Computed values

AgCl (silver chloride) (P63mc, No. 186) | DFT-PBEsol | a 4.197 angstrom | c-axis lattice parameter 6.669 angstrom | mass density 4.678 g/cm^3 | mean NN distance 2.541 angstrom | shortest interatomic distance 2.541 angstrom [measured: AgCl (phase not stated): density = 5.681 g/cm³ (single crystal, 80 K)]
TiSnS2Se2 (P2/m), sheet, 2 layers | optB86b-vdW | workfunction 6.06 eV
GeSn2SiO8 (P3, No. 143) | DFT-PBE | mass density 3.145 g/cm^3 | mean NN distance 1.733 angstrom | a 5.433 angstrom | c-axis lattice parameter 9.628 angstrom | Si–neighbour distance averaged over the 4 closest atoms 1.636 angstrom | Sn–neighbour distance averaged over the 4 closest atoms 1.950 angstrom
Ti4CN3 (P4/mmm) | DFT-PBE | electronic DOS in a window of about ±0.4 eV centered on the Fermi energy 0.362 states/eV per atom